At the HSE06-D3(BJ)//r2SCAN+rVV10 level, the reaction O-H* + Hf(MeCp)2Me(OMe) → O-Hf(MeCp)2(OMe)* + CH4 (Hf(MeCp)2Me(OMe) = methoxo(methyl)bis(methylcyclopentadienyl)hafnium) on β-Si₃N₄(0001) surface terminated with 6.0 OH nm⁻² and 6.0 NH nm⁻² (1.50 nm² supercell) (remark: r2SCAN+rVV10 missed its lab check on barriers; a lower path may exist; the slab has a lower form) shows an E_a from the adsorbed state of 0.92 eV and a transition-state energy relative to the separated reactants of -0.26 eV.

According to optB88-vdW//r2SCAN+rVV10, the reaction O-H* + SiH2I2 → O-SiH2I* + HI on methylated a-SiO₂ representing SiOCH, with surface densities of 2.8 nm⁻² for Si-CH₃ and 1.4 nm⁻² for OH (1.45 nm² supercell) (remark: r2SCAN+rVV10 missed its lab check on barriers; one patch of a glass that a learned potential made; the slab may have a lower form) has an E_a from the adsorbed state of 0.94 eV and a transition-state energy relative to the separated reactants of 0.16 eV.

At the rev-vdW-DF2//r2SCAN+rVV10 level, the reaction O-H* + Ti(NMe2)4 → O-Ti(NMe2)3* + HNMe2 (Ti(NMe2)4 = tetrakis(dimethylamido)titanium) on a-HfO₂ (6.7 OH/nm²) (1.19 nm² supercell) (remark: r2SCAN+rVV10 missed its lab check on barriers; includes a rearrangement of the surface; one patch of a glass that a learned potential made; other bonds change too) shows an E_a from the adsorbed state of 0.10 eV.

According to RPBE//r2SCAN+rVV10, the reaction H* + H* → H2(g) (recombinative desorption) with one atom from each of two neighbouring top atoms that aren't dimerised (SiH-H and SiH-H) on H-covered Si(001)-2×1, strained by −3.0% in its plane (2.22 nm² surface cell) (remark: r2SCAN+rVV10 missed its lab check on barriers; a lower path may exist) has a forward activation energy of 2.49 eV and a backward barrier from the adsorbed products of 2.65 eV.